Computed values

Q: What does r2SCAN give for the As_{P} defect (next to 3 Al and 1 P) in ordered Ga0.5Al0.5P (space group No. 160) (1 of 14 replaced)?
A: The length of lattice vector a is 3.863 Å, the c is 19.41 Å, the doped-site bond distance d_avg, averaged over the 4 nearest neighbours is 2.418 Å and the volume change per atom is 0.859 %.

Task: estimate the rSCAN result for CoTc (space group No. 123).
Answer: computed bandgap 0.00 eV

Q: What does Stillinger-Weber (force field) give for ordered ZnS0.75Se0.25 (space group No. 38)?
A: The cell volume per atom is 20.8 A^3/atom.

Task: estimate the r2SCAN result for NbVO5 (space group No. 8).
Answer: shortest interatomic contact 1.600 Å

Task: estimate the PET-OMAD-S (machine-learned potential) result for KLiAg6Se4 (space group No. 8) (remark: doubtful: the cell and its end members may not have kept one structure).
Answer: ΔE_mix vs. C2/m KAg3Se2 and C2/m LiAg3Se2 23.00 meV per atom

Task: estimate the rVV10 result for a 2D form of iron(III) oxychloride (space group No. 59) (3-layer stack) (remark: not the ground state).
Answer: mean nearest-neighbour distance 2.062 Å, thickness between the outermost atoms 20.83 Å and mean layer spacing 7.799 Å

Q: What does PBEsol give for orthorhombic TiNiSi (100) (space group No. 62) (6.1 Å thick film)?
A: The electron work function is 4.66 eV.

Task: estimate the rev-vdW-DF2 result for MoPI (space group P63mc).
Answer: electronic density of states near the Fermi level (within about 0.2 eV) 0.293 states/eV per atom